Q: What does PBEsol give for the Pb_Ti defect (next to 6 N) in rhombohedral Al2Ti5CN2 in R-3m (substituted fraction x = 1/20)?
A: The energy of substitution is 9.85 eV.

Q: What does r2SCAN give for the Ca_Mg defect in tetragonal InAuMg2 in P4/mmm (substituted fraction x = 1/16)?
A: The density of states within about 0.4 eV of the Fermi energy is 0.329 states/eV per atom.

Q: What does PBEsol give for the (0001) face of rhombohedral CuCo4 in R-3m (10.1 Å slab)?
A: The mean NN distance is 2.394 Å, the separation of the film's two opposite outermost atomic planes is 8.023 Å and the minimum distance between any two atoms is 2.378 Å.

Q: What does rVV10 give for Si substituting for P in H3Sn2PCO3Cl2 in P-1 (1 in 4)?
A: The energy of substitution is 0.85 eV.

Q: What does rMGGAC give for a 2D slab of monoclinic SbSe2 in C2/m (thickness of 2 layers)?
A: The CBM depth below vacuum is 3.81 eV.

Task: estimate the SevenNet-l3i5 (machine-learned potential) result for a neutral As vacancy (site 1 of 3) in TeAs2 in P-3m1 (63-atom cell, Te-rich) (remark: doubtful: it includes the strain energy of another functional's geometry).
Answer: defect formation enthalpy ΔH_f 0.40 eV

Q: What does r2SCAN give for the Nb_Ta defect in cubic Fe4TaHf in F-43m (dopant: Nb, 25%)?
A: The density of states within about 0.4 eV of the Fermi energy is 0.725 states/eV per atom, the spin polarisation near the Fermi level is 2.62 %, the cell spin magnetic moment is 29.02 Bohr magnetons and the maximum site-projected spin moment is 2.376 Bohr magnetons.

Task: estimate the PBEsol result for the V_Zn (q = 0) defect in monoclinic Ga2ZnSr2 in C2/m (30 atoms/cell).
Answer: density of states within about 0.4 eV of the Fermi energy 0.645 states/eV per atom